First-principles data

* Ni3IrGe2Si2 (Pm), under biaxial strain of +3% in the (001) plane: PET-OMat-S (machine-learned potential) strain-induced change in total energy 15.51 meV/atom, average in-plane normal stress (+ tensile, − compressive) 5.772 GPa
* Ni9PtFe2 (P4/mmm), under biaxial strain of +2% in the (001) plane: EAM (force field) strain-induced change in total energy 3.617 meV/atom, average in-plane normal stress (+ tensile, − compressive) 2.338 GPa
* Ga2InAlSb4 (P-4m2), under biaxial strain of -1.5% in the (100) plane: AM05 strain-induced change in total energy 4.504 meV/atom, average in-plane normal stress (+ tensile, − compressive) -1.592 GPa
* Cu3Au2Co (P2/m), under biaxial strain of +1% in the (001) plane: EAM (force field) strain-induced change in total energy 1.747 meV/atom, average in-plane normal stress (+ tensile, − compressive) 2.008 GPa
* MgZn5Se3Te3 (P3m1), +2.25% shear strain between [11-20] and [0001]: CHGNet 0.3.0 (machine-learned potential) strain-induced change in total energy 0.216 meV/atom, shear component of the stress tensor 0.127 GPa
* Ti3SrBa2O9 (Amm2), uniaxial ε_[100] = -2.25%, ε⊥ = 0: PBE strain-induced change in total energy 6.115 meV/atom, uniaxial stress σ (positive in tension) -6.658 GPa
* rhombohedral AgBiSe2 (R-3m), +1.2% biaxial strain in the (11-20) plane: PBE strain-induced change in total energy 1.712 meV/atom, average in-plane normal stress (+ tensile, − compressive) 0.906 GPa
* NbZrHf2O8 (Pmm2), under biaxial strain of +1.6% in the (001) plane: PET-OMat-S (machine-learned potential) strain-induced change in total energy 9.393 meV/atom, average in-plane normal stress (+ tensile, − compressive) 8.157 GPa